Computed values

Calculations on a C atom (bonded to H, 2 C and Pt; one of 3 alike) of intact adsorbed Pt(MeCp)Me3 on bare amorphous InGaZnO4 substrate (adsorbate coverage of 0.86 per nm²) with r2SCAN on r2SCAN+rVV10 geometries (remark: one small patch, and a learned potential made the glass) yield a Q_Bader of C (ground state) of -0.14 e, a QTAIM charge of C in the presence of the core hole, including the hole's charge of -1.24 e, an increase in the adsorbate's Bader electron population with the core hole (an overestimate of the charge transfer) of 0.14 and a max–min spread in initial-state C 1s chemical shifts among like atoms of 0.35 eV. Calculations on a Hf atom (bonded to 5 O at 2.02 to 2.81 Å and 1 N at 2.15 Å; 2.3 Å into the amorphous HfO2 from the electrode's outer plane) in a stack of amorphous HfO2 capacitor with TaN(001) electrodes with PBEsol ΔSCF on r2SCAN geometries (remark: atoms' shifts narrowly missed their lab check; one small model of the interface; a final state screened by an electron from the metal, up to 1 eV under the poorly screened one; the oxide's binding energies are probably too high) yield a Hf 4f chemical shift with respect to HfF4 vapour (solid's binding energy from the Fermi level, vapour's from the vacuum level) of -8.97 eV.